Calculated properties

According to r2SCAN with HSE06 band edges, Sb substituting for Te in γ-tellurium(IV) oxide has a transition level ε(0/−) measured from the VBM of 1.19 eV and a transition level ε(0/−) measured down from the CBM of 3.05 eV.

At the r2SCAN+rVV10 with HSE06 band edges level, Zn on the Ba site in Ba2ZnBi2 (space group Ibam) (remark: further charges may be stable) shows a transition level ε(0/2−) measured from the VBM of 0.19 eV and a transition level ε(0/2−) measured down from the CBM of 0.36 eV.